First-principles data

1. VFe<sub>2</sub>Pt<sub>2</sub> [C2/m], (1 1 0)-oriented surface, 9.5 Å thin film: r²SCAN (remark: doubtful) net magnetic moment μ 0.83 μB/atom
2. Hf<sub>2</sub>CuGe<sub>2</sub> [C2/m], (1 0 0)-oriented surface, 8.9 Å thin film: r²SCAN work function 4.11 eV
3. MgV<sub>2</sub>O<sub>4</sub> [I4<sub>1</sub>/amd], Ag<sub>Mg</sub> center, 1 in every 4 substituted: r²SCAN (remark: not the ground state) a-axis lattice constant 5.970 Å, length of lattice vector c 8.472 Å, average distance from the impurity site to the 4 nearest atoms 2.173 Å, relative change in mean atomic volume 2.235 %
4. GdNbO4 [P2/c]: MACE-MPA-0+D3(BJ) (machine-learned potential) formation energy from the elements -3.29 eV atom⁻¹
5. alpha-ThSi2-type calcium disilicide, Ba<sub>Ca</sub> center, 1 in every 10 substituted: HISS density of states N(E) averaged over approximately E<sub>F</sub> ± 0.4 eV 0.232 states/eV per atom
6. Mg3RhPd2Ga3 [P-62m], neutral Mg vacancy, 27-atom cell: r²SCAN average outward relaxation of the first-neighbor shell around the defect -0.075 Å, greatest distance moved by any host atom 0.308 Å
7. AgZnAlSe<sub>3</sub> [P1]: HSE a-axis lattice constant 13.60 Å, b 4.012 Å, length of lattice vector c 5.939 Å, D<sub>calc</sub> 4.980 g cm⁻³, average nearest-neighbour interatomic distance 2.436 Å, average distance between Al and its 4 nearest neighbours 2.414 Å
8. hP12-tungsten diboride [P6<sub>3</sub>/mmc]: PBEsol+SOC density of states N(E) averaged over approximately E<sub>F</sub> ± 0.4 eV 0.275 states/eV per atom
9. La12Y3Sc [P4/mmm], neutral Sc-on-Y antisite (site 1 of 2), 32-atom cell: GGA-PBEsol density of states N(E) averaged over approximately E<sub>F</sub> ± 0.4 eV 1.465 states/eV per atom
10. HfTiGe<sub>4</sub> [C2/m], (1 1 0)-oriented surface, 5.9 Å thin film: HSE work function 4.05 eV
11. BeZn<sub>2</sub>SeTe<sub>2</sub> [P3m1], (11-20)-oriented surface, 6.1 Å thin film: BEEF-vdW electron affinity (EA) 3.84 eV
12. Sn2PtS6 [R-3], sheet, 2 layers: GW (G₀W₀@PBE) theoretical lowest direct bandgap 3.104 eV